{"compound": "the reaction NH3* + F* → NH2* + HF* on Mo(111)", "method": "harmonic transition-state theory on optB88-vdW//rev-vdW-DF2", "remark": "the same calculation in rev-vdW-DF2 missed its lab check on barriers", "base-10 logarithm of the per-site reverse rate constant in s⁻¹ at 300 °C and unit coverages": 11.3}